Calculated properties

Compound	Symmetry	Method	Remark	net magnetization [μ_B/atom]
InGeSe3	P-31m	rev-vdW-DF2	-	0.00
Sc2Ir3Si4	Cmce	r²SCAN	-	0.00
Ag₈FeS₈Sb₇	Cm, No. 8	r2SCANh	-	0.12
orthorhombic SiS2	Ibam	r²SCAN	-	0.00
LuO₃V perovskite	-	r2SCAN+U	-	0.40
lithium manganese orthosilicate	Pmn2₁, No. 31	r²SCAN	-	0.00
Ba₂BeN₂	I4/mmm, No. 139	r²SCAN	-	0.00
MoN₂Na	Pbca, No. 61	r²SCAN	the magnetic order is undecided	0.00